Calculated properties

| formula | space group | system | method | remark | result |
|---|---|---|---|---|---|
| tetragonal Zr2Ag intermetallic | I4/mmm, no. 139 | (001) slab, thickness t = 17.9 Å | PBEsol+SOC | - | density of states within about 0.2 eV of the Fermi level 1.054 states/eV per atom |
| orthorhombic zirconium tantalum carbide (ZrTa2C3) | Immm, no. 71 | (001) slab, thickness t = 4.8 Å | PBE | - | density of states within about 0.2 eV of the Fermi level 0.608 states/eV per atom |
| Ti2CN | P4/mmm | (110) surface, 12.9 Å film | rev-vdW-DF2 | - | density of states within about 0.2 eV of the Fermi level 0.323 states/eV per atom |
| (11-20)-oriented trigonal ZnPbNP surface | P3m1, no. 156 | thickness t = 7.5 Å | rVV10 | - | density of states within about 0.2 eV of the Fermi level 0.172 states/eV per atom |
| (110)-oriented tetragonal lanthanum carbide surface | I4/mmm, no. 139 | thickness t = 11.2 Å | LDA | - | density of states within about 0.2 eV of the Fermi level 0.369 states/eV per atom |
| trigonal MoSTe | P3m1, no. 156 | free-standing 2D crystal, 4-layer slab | LDA | doubtful | density of states within about 0.2 eV of the Fermi level 0.088 states/eV per atom |
| NiO | Fm-3m | (110) surface, 7.2 Å film | optB86b-vdW | doubtful | density of states within about 0.2 eV of the Fermi level 1.010 states/eV per atom |
| tetragonal PtNi3Al4 intermetallic | P4/mmm, no. 123 | - | WC | - | density of states within about 0.2 eV of the Fermi level 0.409 states/eV per atom |
| rock-salt zirconium(IV) carbide | Fm-3m, no. 225 | - | PBE | - | density of states within about 0.2 eV of the Fermi level 0.151 states/eV per atom; mean Fermi velocity 5.638 10⁵ m/s |
| (111)-oriented 3C-metallic silver surface | - | thickness t = 7.2 Å | PBE | doubtful | density of states within about 0.2 eV of the Fermi level 0.307 states/eV per atom |
| (100)-oriented monoclinic Fe2GeSi surface | P2_1, no. 4 | thickness t = 4.6 Å | PBE | - | density of states within about 0.2 eV of the Fermi level 0.670 states/eV per atom; spin polarisation near the Fermi level -29.48 %; largest spin moment on one atom 2.045 μB |
| orthorhombic CuZnSn intermetallic | Fmmm, no. 69 | (110) slab, thickness t = 4.5 Å | PBEsol | - | density of states within about 0.2 eV of the Fermi level 0.559 states/eV per atom |
| cubic columbium (Nb) | Im-3m, no. 229 | (001) slab, thickness t = 4.9 Å | LDA | - | density of states within about 0.2 eV of the Fermi level 0.904 states/eV per atom |
| Pt2Mo-type VNi2 | Immm | (010) surface, 8.8 Å film | PBEsol | - | density of states within about 0.2 eV of the Fermi level 1.290 states/eV per atom |
| cubic iron germanide (Fe3Ge) | Pm-3m, no. 221 | (111) slab, thickness t = 6.3 Å | LDA | doubtful | density of states within about 0.2 eV of the Fermi level 0.789 states/eV per atom; spin polarisation near the Fermi level -54.33 % |
| trigonal HfSTe | P3m1, no. 156 | free-standing 2D crystal, 3-layer slab | LDA | - | density of states within about 0.2 eV of the Fermi level 0.264 states/eV per atom |
| orthorhombic iridium platinum germanide (IrPtGe2) | Pmn2_1, no. 31 | (100) slab, thickness t = 3.7 Å | PBEsol+SOC | - | density of states within about 0.2 eV of the Fermi level 0.684 states/eV per atom |
| trigonal vanadium platinum selenide (VPt3Se8) | P-3m1, no. 164 | free-standing 2D crystal, 1L | LDA | - | density of states within about 0.2 eV of the Fermi level 0.312 states/eV per atom; spin polarisation near the Fermi level 79.94 %; largest spin moment on one atom 1.205 μB |
| orthorhombic lanthanum tritelluride (LaTe3) | Cmcm, no. 63 | - | PBE+D3(BJ) | - | density of states within about 0.2 eV of the Fermi level 0.247 states/eV per atom |
| FeB-type titanium monosilicide | Pnma, no. 62 | - | LDA | - | density of states within about 0.2 eV of the Fermi level 0.291 states/eV per atom |
| indium metal (In) | - | (001) thin film, about 12 Å thick, with gold in place of the outermost indium | PBE | doubtful | density of states within about 0.2 eV of the Fermi level 0.534 states/eV per atom |
| Ti2VCN2 | P-3m1 | - | PBE | doubtful | density of states within about 0.2 eV of the Fermi level 0.471 states/eV per atom |
| tetragonal PtNi2 intermetallic | I4/mmm, no. 139 | - | PBEsol | - | density of states within about 0.2 eV of the Fermi level 1.587 states/eV per atom; mean Fermi velocity 2.878 10⁵ m/s; spin polarisation near the Fermi level -65.47 %; largest spin moment on one atom 0.667 μB |
| Ti2SiGe | Cmmm | (010) surface, 6.5 Å film | vdW-DF-C09 | - | density of states within about 0.2 eV of the Fermi level 0.662 states/eV per atom |